amorphous SiO2 with one OH group to six Si (modelled as Si36O75H6), one HCl molecule, at one cell's bottleneck, in a ring of 10 Si and 10 O atoms, centred 0.68 Å from the nearest atom of the undisturbed glass, closest contact H to O 1.56 Å by r2SCAN+rVV10 (remark: the glass is a bond-switching model; the top is approximate, as no saddle converged) => length of the hop over the barrier 6.3 Å, largest net move of an atom of the glass in the hop over the barrier 0.4 Å, barrier of that single hop from its shallower side (at coarser settings) 1.60 eV, barrier of that single hop from its deeper side (at coarser settings) 1.75 eV
Si2N2O with an amorphous structure, one H2 molecule, at the migration bottleneck of one glass model, inside a ring with 7 Si, 5 N and 2 O members, centred 1.96 Å from the nearest atom before gas insertion, tightest contact 1.99 Å from guest H to host O by r2SCAN+rVV10 (remark: a learned potential made the glass) => length of the hop over the barrier 2.6 Å, largest net move of an atom of the glass in the hop over the barrier 0.2 Å, barrier of that single hop from its shallower side (at coarser settings) 0.47 eV, barrier of that single hop from its deeper side (at coarser settings) 0.54 eV
SiOCN glass (H atomic fraction 11%, model stoichiometry Si40O40N18C10H14), one Ne atom, at the bottleneck window of one cell, a ring made up of 9 Si, 6 N and 3 O, centered 1.61 Å from the nearest atom of the guest-free glass, shortest contact r(Ne···H) = 1.99 Å by r2SCAN+rVV10 (remark: the glass is a bond-switching model) => length of the hop over the barrier 5.2 Å, largest net move of an atom of the glass in the hop over the barrier 0.0 Å, barrier of that single hop from its shallower side (at coarser settings) 0.40 eV, barrier of that single hop from its deeper side (at coarser settings) 0.44 eV
amorphous SiO2 of ordinary density, built by bond switching, one H2O molecule, at one cell's bottleneck, in a ring of 7 Si and 7 O atoms, centred 2.33 Å from the nearest atom of the undisturbed glass, closest contact H to O 1.80 Å by r2SCAN+rVV10 (remark: the glass is a bond-switching model) => length of the hop over the barrier 2.9 Å, largest net move of an atom of the glass in the hop over the barrier 0.5 Å, barrier of that single hop from its shallower side (at coarser settings) 0.06 eV, barrier of that single hop from its deeper side (at coarser settings) 0.37 eV
carbon-bridged OSG (SiCOH) with bridging CH2:O = 1:3 (model Si32C16O48H32), one triplet O2 molecule, bottleneck of a single cell, ring of 8 Si + 2 C + 6 O, center 1.67 Å from nearest unperturbed host atom, min. contact O–H 2.32 Å by r2SCAN+rVV10 (remark: the glass is a bond-switching model; the search can miss sites where the gas takes an electron or reacts) => length of the hop over the barrier 7.6 Å, largest net move of an atom of the glass in the hop over the barrier 0.1 Å, barrier of that single hop from its shallower side (at coarser settings) 0.54 eV, barrier of that single hop from its deeper side (at coarser settings) 0.67 eV
amorphous organosilicate dielectric (SiCOH) averaging 0.33 methyl groups per silicon atom (simulated as Si30C10O55H30), one N2 molecule, at one supercell's bottleneck, with a closest N–H contact of 2.46 Å and its centre 1.83 Å from the nearest atom of the empty host by r2SCAN+rVV10 (remark: the glass is a bond-switching model) => length of the hop over the barrier 5.2 Å, largest net move of an atom of the glass in the hop over the barrier 1.0 Å, barrier of that single hop from its shallower side (at coarser settings) 0.32 eV, barrier of that single hop from its deeper side (at coarser settings) 0.42 eV
PSG with a cation fraction P/(P + Si) of 1/9 (model Si32P4O74), one Ar atom, at the migration bottleneck of one glass model, inside a ring with 11 Si, 1 P and 12 O members, centred 2.11 Å from the nearest atom before gas insertion, tightest contact 2.59 Å from guest Ar to host O by r2SCAN+rVV10 (remark: the glass is a bond-switching model) => length of the hop over the barrier 6.9 Å, largest net move of an atom of the glass in the hop over the barrier 0.1 Å, barrier of that single hop from its shallower side (at coarser settings) 1.23 eV, barrier of that single hop from its deeper side (at coarser settings) 1.32 eV
FSG (SiOF) with 7 at.% F (modeled as Si36F8O68), one H2 molecule, single-cell bottleneck in a ring containing 11 silicon and 11 oxygen atoms, center-to-nearest-atom distance 2.19 Å in the pristine glass, closest approach 2.29 Å between H and O by r2SCAN+rVV10 (remark: the glass is a bond-switching model) => length of the hop over the barrier 8.3 Å, largest net move of an atom of the glass in the hop over the barrier 0.1 Å, barrier of that single hop from its shallower side (at coarser settings) 0.32 eV, barrier of that single hop from its deeper side (at coarser settings) 0.33 eV
Si30B8O72 model of borosilicate glass with four B for every 15 Si, one H2 molecule, single-cell bottleneck in a ring containing 7 silicon and 7 oxygen atoms, center-to-nearest-atom distance 2.06 Å in the pristine glass, closest approach 2.16 Å between H and O by r2SCAN+rVV10 (remark: the glass is a bond-switching model) => length of the hop over the barrier 5.7 Å, largest net move of an atom of the glass in the hop over the barrier 0.3 Å, barrier of that single hop from its shallower side (at coarser settings) 0.25 eV, barrier of that single hop from its deeper side (at coarser settings) 0.42 eV
amorphous SiOₓ with x = 1.75 (modelled as Si40O70), one H2O molecule, at one cell's bottleneck, in a ring of 8 Si and 7 O atoms, centred 2.43 Å from the nearest atom of the undisturbed glass, closest contact H to O 1.85 Å by r2SCAN+rVV10 (remark: the glass is a bond-switching model) => length of the hop over the barrier 3.5 Å, largest net move of an atom of the glass in the hop over the barrier 0.1 Å, barrier of that single hop from its shallower side (at coarser settings) 0.34 eV, barrier of that single hop from its deeper side (at coarser settings) 0.36 eV
amorphous hydrogenated silicon carbide (a-SiC:H) containing 42 at.% hydrogen (Si40C44H60 model), one HCl molecule, diffusion bottleneck in a single cell, its center 1.82 Å from the closest atom of the guest-free glass, closest contact d(H···H) = 1.23 Å by r2SCAN+rVV10 (remark: the glass is a bond-switching model; for the intact gas, which may also react with the glass; a lower path may be missing) => length of the hop over the barrier 3.7 Å, largest net move of an atom of the glass in the hop over the barrier 2.1 Å, barrier of that single hop from its shallower side (at coarser settings) 0.33 eV, barrier of that single hop from its deeper side (at coarser settings) 1.44 eV
hydrogenated amorphous silicon nitride (SiN:H) with 20% H (modelled as Si44N62H26), one NH3 molecule, at one cell's bottleneck, in a ring of 6 Si and 6 N atoms, centred 2.03 Å from the nearest atom of the undisturbed glass, closest contact H to N 1.49 Å by r2SCAN+rVV10 (remark: the glass is a bond-switching model; for the intact gas, which may also react with the glass; a lower path may be missing) => length of the hop over the barrier 3.0 Å, largest net move of an atom of the glass in the hop over the barrier 0.9 Å, barrier of that single hop from its shallower side (at coarser settings) 0.80 eV, barrier of that single hop from its deeper side (at coarser settings) 2.59 eV
H-free amorphous silicon oxycarbide with 9 at.% C (Si42C10O64 model), one N2 molecule, at the migration bottleneck of one glass model, inside a ring with 6 Si, 1 C and 5 O members, centred 1.73 Å from the nearest atom before gas insertion, tightest contact 2.29 Å from guest N to host O by r2SCAN+rVV10 (remark: the glass is a bond-switching model; for the intact gas, which may also react with the glass) => length of the hop over the barrier 8.2 Å, largest net move of an atom of the glass in the hop over the barrier 0.0 Å, barrier of that single hop from its shallower side (at coarser settings) 3.06 eV, barrier of that single hop from its deeper side (at coarser settings) 3.11 eV
Si4O5N2 with an amorphous structure, one Cl2 molecule, at the migration bottleneck of one glass model, inside a ring with 8 Si, 2 N and 6 O members, centred 1.82 Å from the nearest atom before gas insertion, tightest contact 2.64 Å from guest Cl to host O by r2SCAN+rVV10 (remark: a learned potential made the glass; for the intact gas, which may also react with the glass) => length of the hop over the barrier 4.3 Å, largest net move of an atom of the glass in the hop over the barrier 1.0 Å, barrier of that single hop from its shallower side (at coarser settings) 0.29 eV, barrier of that single hop from its deeper side (at coarser settings) 1.87 eV
porous OSG (SiCOH) with CH3/Si = 2/3 (Si27C18O45H54 cell), one NH3 molecule, at one supercell's bottleneck, with a closest H–O contact of 2.36 Å and its centre 2.69 Å from the nearest atom of the empty host by r2SCAN+rVV10 (remark: the glass is a bond-switching model; the top is approximate, as no saddle converged) => length of the hop over the barrier 0.8 Å, largest net move of an atom of the glass in the hop over the barrier 0.1 Å, barrier of that single hop from its shallower side (at coarser settings) 0.00 eV, barrier of that single hop from its deeper side (at coarser settings) 0.00 eV
hydrogenated amorphous Si network (H12Si108) in which 10% of the atoms are H, one N2 molecule, at the diffusion bottleneck of one model cell, within a ring of 11 silicon atoms, centred 1.28 Å from the nearest atom of the undistorted glass, with a closest contact of 2.22 Å between N and H by r2SCAN+rVV10 (remark: a learned potential made the glass; for the intact gas, which may also react with the glass; the gas is partly an ion, which semilocal DFT favours) => length of the hop over the barrier 2.3 Å, largest net move of an atom of the glass in the hop over the barrier 0.7 Å, barrier of that single hop from its shallower side (at coarser settings) 0.02 eV, barrier of that single hop from its deeper side (at coarser settings) 0.65 eV